Computed values

compound; symmetry; case; theory; remark; result
gaseous TeMe(NEt2); -; name: (diethylamido)(methyl)tellurium; ωB97M-V//ωB97X-D3(BJ); not checked against measurements; "IE_v 7.70 eV; adiabatic EA (anion relaxes to weakly associated fragments) 0.39 eV; negative-ion vertical detachment energy (ion made up of loosely held fragments) 2.03 eV"
tantalum nitride (TaN); P-62m, hexagonal; Ar bound to the N vacancy, Ar coordinated by 5 Ta and 4 N, vacancy formation energy included, Ar referenced to Ar gas and removed N to elemental N; PBEsol on rescaled r2SCAN geometries; not checked against measurements; "energy of solution ΔE_sol (ZPE not included) 14.25 eV; zero-point-corrected dissolution energy (zero-point term from r²SCAN) 14.31 eV"